Formula & Symmetry & Theory & Elastic constant (C46) [GPa] \\
\hline
intermetallic Sc$_8$IrZn$_2$ & C2/m & r2SCAN & 0.8 \\